Crystal & Symmetry & System & Theory & Remark & Result \\
\hline
Mg4PdAg2Sn & R-3m & neutral Ag vacancy, 32-atom cell & r²SCAN+rVV10 & - & electronic DOS in a window of about ±0.4 eV centered on the Fermi energy 0.273 states/eV per atom \\
Fe$_7$Rh & Im-3m & - & OFR2 & - & electronic DOS in a window of about ±0.4 eV centered on the Fermi energy 0.858 states/eV per atom; spin polarization near E$_F$ -8.22 %; largest local spin magnetic moment μ$_{spin}$ 2.677 μB \\
Sc3Pd12Sn & P4/mmm & neutral Pd vacancy (site 5 of 5), 32-atom cell & TM & - & electronic DOS in a window of about ±0.4 eV centered on the Fermi energy 0.581 states/eV per atom \\
β-technetium trichloride & - & Cl$_{\mathrm{i}}^{0}$ center, supercell of 32 atoms & rMS-RPBEl & - & electronic DOS in a window of about ±0.4 eV centered on the Fermi energy 0.580 states/eV per atom \\
LaW$_{17}$C$_{18}$ & R3m & - & HSE06 & - & electronic DOS in a window of about ±0.4 eV centered on the Fermi energy 0.249 states/eV per atom \\
Mn2V2Cr3Ru & Pmmm & - & LDA & - & electronic DOS in a window of about ±0.4 eV centered on the Fermi energy 1.090 states/eV per atom; spin polarization near E$_F$ 19.94 %; largest local spin magnetic moment μ$_{spin}$ 1.597 μB \\
HfZrTa$_2$Te$_8$ & P-3m1 & Te$_{\mathrm{i}}^{0}$ center, supercell of 36 atoms & vdW-DF & doubtful: the cells may differ in a second way, such as a distortion that only some of them made, so their differences needn't come from the stated change & electronic DOS in a window of about ±0.4 eV centered on the Fermi energy 0.434 states/eV per atom \\
B2 nickel monoaluminide & Pm-3m & Hf$_{\mathrm{Al}}$ center, x_Hf = 12.5% & WC & - & electronic DOS in a window of about ±0.4 eV centered on the Fermi energy 0.490 states/eV per atom \\
YCo4Al & P-6m2 & Pt substituting for Co (6-fold site), 1 in 24 & PBEsol & - & electronic DOS in a window of about ±0.4 eV centered on the Fermi energy 1.108 states/eV per atom; spin polarization near E$_F$ -50.98 %; total spin magnetic moment of the cell 24.16 μB; largest local spin magnetic moment μ$_{spin}$ 1.377 μB \\
Hf$_3$Cu$_6$Ga$_5$ & C2/m & Vac$_{\mathrm{Hf}}^{0}$ center (17-fold site), supercell of 28 atoms & r2SCAN & - & electronic DOS in a window of about ±0.4 eV centered on the Fermi energy 0.419 states/eV per atom \\
Ni$_5$GaBi & P4/mmm & Bi$_{\mathrm{Ni}}^{0}$ center (12-fold site), supercell of 28 atoms & r2SCAN & - & electronic DOS in a window of about ±0.4 eV centered on the Fermi energy 0.558 states/eV per atom \\
Hf$_2$ZrC$_2$ & R-3m & - & HSEsol & - & electronic DOS in a window of about ±0.4 eV centered on the Fermi energy 0.371 states/eV per atom \\